Simulation summary

Compound & Space group & System & Theory & Remark & Result \\
\hline
bare non-crystalline Al2O3 & - & Cl atom (bonded to Al of the surface; one of 2 alike) of reacted SiCl4 (split into Cl2Si (on O) and 2 × Cl (on Al)), at a coverage of 0.90/nm² & HSE06 ΔSCF on r2SCAN+rVV10 geometries & not checked against measurements; one small patch, and a learned potential made the glass; other products may be lower & Cl 2p3/2 core-level shift (CLS) from the line of Cl bound to Si in gas-phase SiCl4 -2.28 eV \\
Lu7Te & Cmcm & r2SCAN structure, axes a < b < c & DFT-HSE06 & a lower, magnetic state may exist & specific Sharvin conductance, (111) plane 0.448 ×10¹⁵ S/m² \\
quartz (SiO2) & No. 154 & Mg–C defect pair (Mg(Si)–C(O)), charge -1, spin 1/2, about C1 symmetry, nucleus: Si with 3 O at 1.63 to 1.65 Å and 1 C at 1.79 Å, 1.79 Å from the atom with the most spin & r2SCAN on HSE06 geometries & the isotropic part lacks core polarization & Fermi-contact hyperfine coupling a for silicon-29 47.9 MHz; anisotropic part b of the silicon-29 hyperfine interaction (where A∥ = a + 2b) -5.77 MHz \\
gas-phase proton-transfer reaction SiHCl3 + CH3CH(CH3)OH → SiHCl2OCH(CH3)2 + HCl & - & - & ωB97X-D3(BJ) & - & entropy change of the reaction at 298 K and 1 bar -23.1 J/(mol K); ZPE correction to ΔH_rxn -9.4 kJ mol⁻¹ \\
cyclo-[C(CH(CH3)2)CHCHC(CH3)(O)CHCH] on Ru(10-15) & - & - & r2SCAN+rVV10//rev-vdW-DF2 & the same calculation in rev-vdW-DF2 missed its lab check & formation energy E_f with respect to gaseous CH4, H2O and H2 7.08 eV \\
dissociation of adsorbed SiF(CH3)2 into adsorbed Si(CH3)2 and F on W(110) & - & - & RPBE//rev-vdW-DF2 & not checked against measurements & reaction energy for separately adsorbed reactants and products 0.12 eV \\
Ga2O3 in the amorphous state & - & H atom (neighbours Ga at 1.59 Å (which has 4 O), Ga at 2.12 Å (4 O), Ga at 2.14 Å (5 O); nearest O at 2.49 and 2.56 Å) at an O vacancy holding one H (charge 0; as H on metal; the missing O was bonded to 3 Ga; nearest metals Ga at 1.7 Å, Ga at 1.9 Å, Ga at 2.1 Å, Ga at 2.8 Å and Ga at 3.1 Å) & HSE06 on r2SCAN geometries & a learned potential made the glass; this form is never the stable one in HSE06 & s-orbital spin population in the atom's PAW sphere 0.011 electrons \\
the gas-phase protolysis SiH(CH3)3 + HCl → SiHCl(CH3)2 + CH4 & - & - & r2SCAN-D4//ωB97X-D3(BJ) & the same calculation in ωB97M-V missed its lab check on activation energies & activation enthalpy ΔH‡ at 298 K for the singlet pathway from isolated reactants 130.1 kJ mol⁻¹ \\
amorphous InGaZnO4 with a surface OH density of 6.9 nm⁻² & - & O atom (in CH3O; bonded to C, and to Ga of the surface; accepting an H bond from O) of reacted MeOH (split into CH3O (on Ga) and H (on O)), at a coverage of 0.86/nm² & r2SCAN+rVV10 & one small patch, and a learned potential made the glass; the surface is metastable, as it has a lower form; other products may be lower & r(O-C) 1.41 angstrom; r(O_ads–Ga_surf) 1.84 angstrom; r(H···A) as hydrogen-bond acceptor from O–H 1.76 angstrom; vertical offset Δz from the highest non-H atom of the pre-adsorption surface 0.6 angstrom \\
amorphous InGaZnO_x (In/Ga/Zn molar ratio 4/1/1) & - & In atom (bonded to 5 O at 2.07 to 2.25 Å), no defects, quench #1 & DFT-r2SCAN & such values missed their lab check, which had only other elements; a learned potential made the glass & nuclear quadrupole interaction constant C_Q(¹¹⁵In) -217 MHz; quadrupole asymmetry parameter η 0.61 \\
H interstitial in amorphous In-Ga-Zn-O (In:Ga:Zn = 2:3:1) & - & - & HSE06 (relaxed in HSE06) & a learned potential made the glass; not checked against measurements; the RPA puts such levels lower in energy & σ[ε(+1/-1)] over sites (q = -1: hydride only) 0.24 eV \\
OH-terminated amorphous TiO2 (4.1 OH nm⁻²) & - & bis(ethylcyclopentadienyl)ruthenium adsorbed on a full inhibitor layer of bis(dimethylamino)dimethylsilane (bound by SiMe2(NMe2)2 + H* → SiC4H12N* + C2H7N; 2.0 per nm²), 1.46 nm² slab cell, gas phase at 10 Pa & transition-state theory on optB88-vdW//r2SCAN+rVV10 & not checked against measurements; one patch of a glass that a learned potential made; with estimated vibrations & log10 of the equilibrium fractional coverage by the intact molecule at 250 °C, ignoring reactions -5.2 \\